monoclinic ZrTi3Si3Ge [Pm] was studied in PET-OMat-S (machine-learned potential), where its atomic volume equals 16.0 Å3/atom.
Pt3PdGeSi3 [Pm] (-1% uniaxial strain along [010]) was studied in PET-OMat-S (machine-learned potential), where its atomic volume equals 15.6 Å3/atom.